{"formula": "monoclinic HfO₂(001) after amination to coverages of 3.8 nm⁻² bridging NH₂ and 3.8 nm⁻² bridging OH", "case": "MoOCl4 adsorbed, cell footprint 1.06 nm², gas pressure set to 10 Pa", "xc": "transition-state theory on HSE06-D3(BJ)//r2SCAN+rVV10", "remark": "not checked against measurements; the slab has a lower form", "log10 of the equilibrium fractional coverage by the intact molecule at 250 °C, ignoring reactions": -0.4}
{"formula": "clean Cu(111)", "case": "(cyclopentadienyl)tris(dimethylamido)hafnium adsorbed on a full inhibitor layer of (dimethylamino)dimethyl(octyl)silane (bound by SiMe2(nOct)(NMe2) → SiC12H28N* + ½ H2; 1.3 per nm²), cell footprint 1.48 nm², gas pressure set to 10 Pa", "xc": "transition-state theory on r2SCAN+rVV10", "remark": "not checked against measurements; with estimated vibrations", "log10 of the equilibrium fractional coverage by the intact molecule at 250 °C, ignoring reactions": -8.7}
{"formula": "clean W(110)", "case": "tris(dimethylamino)silane adsorbed on a full inhibitor layer of butanethiol (bound by BuSH → C4H9S* + ½ H2; 6.1 per nm²), cell footprint 1.48 nm², gas pressure set to 10 Pa", "xc": "transition-state theory on r2SCAN+rVV10", "remark": "not checked against measurements; with estimated vibrations", "log10 of the equilibrium fractional coverage by the intact molecule at 250 °C, ignoring reactions": -10.8}
{"formula": "amorphous-like RuO₂ layer on Ru(0001) with 3.8 surface OH per nm² (modelling Ru's native oxide)", "case": "(cyclopentadienyl)trimethoxohafnium adsorbed, cell footprint 1.57 nm², gas pressure set to 10 Pa", "xc": "transition-state theory on r2SCAN+rVV10", "remark": "not checked against measurements; includes a change of the surface's moments; includes a rearrangement of the surface; one patch of a glass that a learned potential made", "log10 of the equilibrium fractional coverage by the intact molecule at 250 °C, ignoring reactions": 0.0}
{"formula": "pristine (100) surface of TiN", "case": "MoO2Cl2 adsorbed on a full inhibitor layer of hexafluoroacetylacetone (enol) (bound by Hhfac → C5HO2F6* + ½ H2; 2.8 per nm²), less one molecule per cell,, cell footprint 1.78 nm², gas pressure set to 10 Pa", "xc": "transition-state theory on optB88-vdW//r2SCAN+rVV10", "remark": "not checked against measurements; its electronic state is in doubt; with estimated vibrations", "log10 of the equilibrium fractional coverage by the intact molecule at 400 °C, ignoring reactions": 0.0}
{"formula": "bare Ru(0001)", "case": "tricarbonyl(trimethylenemethane)ruthenium adsorbed on a full inhibitor layer of diethyl sulfide (bound by Et2S → C2H5S* + C2H5*; 2.5 per nm²), 1.57 nm² cell, gas at 10 Pa", "xc": "transition-state theory on optB88-vdW//r2SCAN+rVV10", "remark": "not checked against measurements; with estimated vibrations", "log10 of the equilibrium fractional coverage by the intact molecule at 250 °C, ignoring reactions": -6.4}
{"formula": "clean Mo(110)", "case": "dimethylbis(methylcyclopentadienyl)hafnium adsorbed, cell footprint 1.12 nm², gas pressure set to 10 Pa", "xc": "transition-state theory on optB88-vdW//r2SCAN+rVV10", "remark": "not checked against measurements; the adsorbed molecule has a nearly broken bond", "log10 of the equilibrium fractional coverage by the intact molecule at 250 °C, ignoring reactions": 0.0}
{"formula": "Cu2O(100) with 5.6 bridging OH per nm² (a model of copper's native oxide), carrying the product of Mo(cht)(CO)3 → Mo(cht)(CO)2* + CO", "case": "H2 adsorbed, cell footprint 1.43 nm², gas pressure set to 10 Pa", "xc": "transition-state theory on optB88-vdW//r2SCAN+rVV10", "remark": "not checked against measurements; the reference surface relaxed to a lower form", "log10 of the equilibrium fractional coverage by the intact molecule at 250 °C, ignoring reactions": -7.1}
{"formula": "amorphous Si3N4 with 4.3 NH2 and 4.3 NH per nm², carrying the product of N-H* + MoO2(acac)2 → N-MoO2(acac)* + Hacac", "case": "H2 adsorbed, cell footprint 2.33 nm², gas pressure set to 10 Pa", "xc": "transition-state theory on HSE06-D3(BJ)//r2SCAN+rVV10", "remark": "not checked against measurements; one patch of a glass that a learned potential made; the precursor's own reaction is doubtful; the reference surface relaxed to a lower form; the slab has a lower form", "log10 of the equilibrium fractional coverage by the intact molecule at 250 °C, ignoring reactions": -7.3}
{"formula": "amorphous Al2O3 with 7.2 OH per nm²", "case": "Mo(CO)6 adsorbed on a full inhibitor layer of trimethoxy(phenyl)silane (bound by SiPh(OMe)3 + H* → SiC8H11O2* + CH4O; 1.8 per nm²), 1.11 nm² cell, gas at 10 Pa", "xc": "transition-state theory on HSE06-D3(BJ)//r2SCAN+rVV10", "remark": "not checked against measurements; one patch of a glass that a learned potential made; the slab has a lower form; with estimated vibrations", "log10 of the equilibrium fractional coverage by the intact molecule at 250 °C, ignoring reactions": -7.4}
{"formula": "hydroxylated hexagonal La2O3(0001), with 10.0 OH per nm²", "case": "MoF6 adsorbed, 1.20 nm² cell, gas at 10 Pa", "xc": "transition-state theory on optB88-vdW//r2SCAN+rVV10", "remark": "not checked against measurements; includes a surface proton's move; the slab has a lower form; the surface has many forms, and lower ones may exist", "log10 of the equilibrium fractional coverage by the intact molecule at 250 °C, ignoring reactions": 0.0}
{"formula": "hydroxylated rutile SnO₂(110) surface, terminal OH density 4.7 nm⁻² and bridging OH density 4.7 nm⁻²", "case": "bis(ethylcyclopentadienyl)ruthenium adsorbed on a full inhibitor layer of (dimethylamino)trimethylsilane (bound by SiMe3(NMe2) + H* → SiC3H9* + C2H7N; 2.3 per nm²), cell footprint 1.29 nm², gas pressure set to 10 Pa", "xc": "transition-state theory on r2SCAN+rVV10", "remark": "not checked against measurements; sensitive to the slab's thickness; with estimated vibrations", "log10 of the equilibrium fractional coverage by the intact molecule at 250 °C, ignoring reactions": -10.2}